ordered ZrSe₁.₅Te₀.₅ [P3̄m1, No. 164] by PBE+D3(BJ) (remark: doubtful) => c-axis length 24.72 Å
skippenite (Bi₂Se₂Te), uniaxial strain ε = -0.8% along [112̄0] by PBE+D3(BJ) (remark: doubtful) => c-axis length 28.95 Å [expt.: unstrained Bi2Se2Te (tetradymite-type, R-3m): a = 4.183, c = 29.137 Å]
magnesium lead selenide (Mg₂Pb₃Se₅) [I4/mmm, No. 139], uniaxial strain ε = +1.6% along [100] by GGA-PBE => c-axis length 29.38 Å, density ρ 6.529 g/cm^3, mean NN distance 2.796 Å, d_min(Mg–first shell) 2.633 Å, distance from magnesium to the furthest atom in its first coordination sphere 3.039 Å, mean ε_trans -0.450 %
zirconium indium sulfide (Zr₂InS₃) [P3̄m1, No. 164], biaxial ε_∥ = +1.6%, (101̄0) plane by GGA-PBE => c-axis length 11.51 Å, density ρ 4.823 g/cm^3, mean NN distance 2.736 Å, d_min(In–first shell) 3.508 Å, distance from indium to the furthest atom in its first coordination sphere 3.732 Å, out-of-plane strain normal to (101̄0) -0.886 %
ordered AlTe₀.₅Se₀.₅ [P3m1, No. 156] by r2SCAN+D3(BJ) (remark: doubtful) => c-axis length 16.86 Å
ordered Hf₀.₂₅Zr₀.₇₅O₂ [P4̄m2, No. 115], biaxial ε_∥ = +0.75%, (100) plane by GGA-PBE => c-axis length 10.61 Å, density ρ 6.938 g/cm^3, mean NN distance 2.072 Å, d_min(O–first shell) 2.061 Å, distance from oxygen to the furthest atom in its first coordination sphere 2.084 Å, out-of-plane strain normal to (100) -0.582 %
tetragonal SrSnO3 [I4/mcm], +1.5% biaxial strain in the (100) plane by r²SCAN => c-axis length 8.364 Å, density ρ 6.227 g/cm^3, mean NN distance 2.175 Å, d_min(Sn–first shell) 2.053 Å, distance from tin to the furthest atom in its first coordination sphere 2.091 Å, out-of-plane strain normal to (100) -1.129 % [expt.: unstrained SrSnO3 (perovskite, Pnma): density 6.434 g/cm³ (from unit-cell volume)]
tantalum nitride (Ta₅N₆) [P6₃/mcm, No. 193], biaxial ε_∥ = +1.5%, (101̄0) plane by GGA-PBEsol => c-axis length 10.51 Å, density ρ 13.42 g/cm^3, mean NN distance 2.145 Å, d_min(N–first shell) 2.130 Å, distance from nitrogen to the furthest atom in its first coordination sphere 2.202 Å, out-of-plane strain normal to (101̄0) -0.951 % [expt.: unstrained Ta5N6 (hexagonal, P63/mcm): a = 5.213, c = 10.426 Å]
boron nitride [P6̄m2, No. 187], uniaxial strain ε = +0.5% along [112̄0] by rev-vdW-DF2 => c-axis length 6.478 Å, density ρ 2.322 g/cm^3, mean NN distance 1.450 Å, d_min(N–first shell) 1.450 Å, distance from nitrogen to the furthest atom in its first coordination sphere 1.454 Å, mean ε_trans -0.059 % [expt.: unstrained BN (cubic (β), F-43m): density 3480 kg/m³; unstrained BN (α, hexagonal, P-6m2): a = 2.504, c = 6.661 Å]
ordered Mg₀.₄Zn₀.₆O [R3̄m, No. 166], uniaxial strain ε = +1% along [112̄0] by GGA-PBE => c-axis length 37.18 Å, density ρ 5.390 g/cm^3, mean NN distance 2.134 Å, d_min(Mg–first shell) 2.115 Å, distance from magnesium to the furthest atom in its first coordination sphere 2.151 Å, mean ε_trans -0.267 %
SiGeC2 [P-6m2], -0.75% biaxial strain in the (10-10) plane by rev-vdW-DF2 => c-axis length 6.881 Å, density ρ 3.481 g/cm^3, mean NN distance 1.823 Å, d_min(C–first shell) 1.823 Å, distance from carbon to the furthest atom in its first coordination sphere 1.828 Å, out-of-plane strain normal to (101̄0) 0.255 %
ordered Hf₀.₅Zr₀.₅GeO₄ [I4̄, No. 82], uniaxial strain ε = -1% along [110] by GGA-PBE => c-axis length 10.67 Å, density ρ 7.079 g/cm^3, mean NN distance 1.848 Å, d_min(Hf–first shell) 2.120 Å, distance from hafnium to the furthest atom in its first coordination sphere 2.278 Å, mean ε_trans 0.329 %
Na₂PO₈Cl [P3, No. 143], uniaxial strain ε = +3% along [0001] by GGA-PBEsol => c-axis length 10.60 Å, density ρ 1.306 g/cm^3, mean NN distance 1.617 Å, d_min(Cl–first shell) 1.455 Å, distance from chlorine to the furthest atom in its first coordination sphere 1.455 Å
VFe₂Co intermetallic [P4/mmm, No. 123], uniaxial strain ε = -0.75% along [100] by GGA-PBEsol (remark: doubtful) => c-axis length 5.449 Å, density ρ 8.270 g/cm^3, mean NN distance 2.435 Å, d_min(Co–first shell) 2.440 Å, distance from cobalt to the furthest atom in its first coordination sphere 2.873 Å, mean ε_trans 0.268 %
MnFeCo [I4mm] by GGA-PBEsol (remark: doubtful) => c-axis length 8.534 Å
LiCdPO₄ [I4̄, No. 82], biaxial ε_∥ = -0.8%, (110) plane by GGA-PBE => c-axis length 7.546 Å, density ρ 3.721 g/cm^3, mean NN distance 1.715 Å, d_min(Cd–first shell) 2.224 Å, distance from cadmium to the furthest atom in its first coordination sphere 2.226 Å, out-of-plane strain normal to (110) 0.841 %
ordered Hf₀.₅Ti₀.₅Si₂ [Amm2, No. 38] by GGA-PBEsol (remark: doubtful) => c-axis length 13.88 Å
SnSi7 [R3], -1.5% biaxial strain in the (11-20) plane by GGA-PBEsol => c-axis length 5.614 Å, density ρ 3.488 g/cm^3, mean NN distance 2.367 Å, d_min(Si–first shell) 2.322 Å, distance from silicon to the furthest atom in its first coordination sphere 2.573 Å, out-of-plane strain normal to (112̄0) 0.780 %
europium strontium titanium oxide (EuSrTi₂O₆) [I4̄2m, No. 121], biaxial ε_∥ = -1%, (100) plane by GGA-PBEsol => c-axis length 7.763 Å, density ρ 6.212 g/cm^3, mean NN distance 2.061 Å, d_min(Eu–first shell) 2.495 Å, distance from europium to the furthest atom in its first coordination sphere 2.989 Å, out-of-plane strain normal to (100) 0.767 %
WC-type niobium nitride, biaxial ε_∥ = -1.2%, (101̄0) plane by GGA-PBE => c-axis length 2.846 Å, density ρ 8.262 g/cm^3, mean NN distance 2.216 Å, d_min(Nb–first shell) 2.216 Å, distance from niobium to the furthest atom in its first coordination sphere 2.229 Å, out-of-plane strain normal to (101̄0) 0.720 % [expt.: unstrained NbN (WC type, P-6m2): a = 2.95, c = 2.772 Å (N-deficient, NbN0.80-NbN0.90); unstrained NbN (phase not stated): density 8.26 g/cm³ (pycnometry)]
strontium zirconium ruthenium oxide (Sr₂ZrRuO₆) [I4/m, No. 87], biaxial ε_∥ = -1.6%, (100) plane by GGA-PBE => c-axis length 8.033 Å, density ρ 5.912 g/cm^3, mean NN distance 2.116 Å, d_min(Zr–first shell) 2.048 Å, distance from zirconium to the furthest atom in its first coordination sphere 2.086 Å, out-of-plane strain normal to (100) 1.414 %
NaPdPSe₄ [I4/mcm, No. 140], biaxial ε_∥ = -1%, (100) plane by GGA-PBEsol => c-axis length 12.86 Å, density ρ 4.422 g/cm^3, mean NN distance 2.383 Å, d_min(Pd–first shell) 2.437 Å, distance from palladium to the furthest atom in its first coordination sphere 2.437 Å, out-of-plane strain normal to (100) 0.984 %
Rh₂Al₅ intermetallic [P6₃/mmc, No. 194], biaxial ε_∥ = +0.5%, (101̄0) plane by GGA-PBEsol => c-axis length 7.868 Å, density ρ 5.343 g/cm^3, mean NN distance 2.463 Å, d_min(Al–first shell) 2.437 Å, distance from aluminum to the furthest atom in its first coordination sphere 3.088 Å, out-of-plane strain normal to (101̄0) -0.360 % [expt.: unstrained Rh2Al5 (hexagonal, P63/mmc): c = 7.854 Å (X-ray powder diffraction)]
K2AuFeH6 [P4/mmm] by GGA-PBE (remark: doubtful) => c-axis length 9.415 Å, ⟨d⟩ from the Au site to its 4 NNs 1.825 Å